| crystal | space group | method | remark | mixing enthalpy with respect to Amm2 Pd6SeS and Amm2 Pd6TeS [meV per atom] |
|---|---|---|---|---|
| ordered Pd3Te0.25Se0.25S0.5 | Imm2 | DFT-PBEsol | doubtful: the cell and its end members may not have kept one structure | -1.314 |